Simulation summary

Crystal & Theory & R$_{sh}$ [Ω/sq] & Electrically active impurity concentration at the surface [10¹⁹ cm⁻³] \\
\hline
35 nm of Si with 1×10²¹ cm⁻³ P on 1×10¹⁸ cm⁻³ In, after 0.0015 s at 1250 °C & VASP (LDA) & 126 & 44.4 \\
19 nm Si with [P] = 6×10²⁰ cm⁻³ on a background of [B] = 1×10¹⁸ cm⁻³ (anneal: 1250 °C, 0.01 s, interstitial multiplier 0.4) & our DFT code (PBEsol) & 219 & 39.9 \\
34 nm of Si with 4×10²⁰ cm⁻³ As on 5×10¹⁸ cm⁻³ B, after 0.01 s at 1250 °C with 3 times the interstitials & our DFT code (PBEsol) & 162 & 25.4 \\